Computed values

PBEsol predicts that SrPdSb<sub>3</sub> (space group I4mm) has a frequency of the lowest Γ-point optical mode (negative values denote imaginary frequencies) of 44.49 1/cm.

MACE-MPA-0 (machine-learned potential) gives Ta<sub>7</sub>Ni (space group I4/mmm) a frequency of the lowest Γ-point optical mode (negative values denote imaginary frequencies) of 77.37 1/cm.

PBEsol gives TiBi2FeO6 (space group R3) a frequency of the lowest Γ-point optical mode (negative values denote imaginary frequencies) of 78.93 1/cm.

MACE-MPA-0 (machine-learned potential) gives Pb<sub>3</sub>Sn<sub>2</sub>CdTe<sub>6</sub> (space group C2/m) a frequency of the lowest Γ-point optical mode (negative values denote imaginary frequencies) of 21.89 1/cm.

rVV10 gives InSnCrCl<sub>6</sub> (space group P3) a frequency of the lowest Γ-point optical mode (negative values denote imaginary frequencies) of 29.00 1/cm.

HSE06+D3 predicts that carbon bisulfide (space group Cmce) (at p = 2 GPa) has a frequency of the lowest Γ-point optical mode (negative values denote imaginary frequencies) of 46.74 1/cm.

PET-MAD-S 1.6 (machine-learned potential) gives MgPd<sub>5</sub>In<sub>2</sub> (space group I4/mmm) a frequency of the lowest Γ-point optical mode (negative values denote imaginary frequencies) of 52.26 1/cm.

MACE-MPA-0 (machine-learned potential) predicts that RhCo<sub>2</sub>Ir<sub>2</sub>Al<sub>5</sub> (space group P4/mmm) has a frequency of the lowest Γ-point optical mode (negative values denote imaginary frequencies) of 71.51 1/cm.